HSE06 gives ScAlIn2N4 [P2/m] (-1% biaxial strain parallel to (001)) a calculated band gap of 1.96 eV.
EAM (force field) gives Ti2MoFe [P2/m] (uniaxial strain ε = -1% along [001]) (remark: doubtful: it relaxed to a cell whose proportions differ from the given one's by over 8%) a cell volume per atom of 15.4 Å³/atom.
rVV10 predicts that MoReSe4 [P-6m2] has a formation energy from the elements of -0.30 eV atom⁻¹.
r2SCAN gives a 2D slab of HfSTe a density of electronic states g(E) within roughly 0.2 eV on either side of the Fermi level of 0.085 states/eV per atom.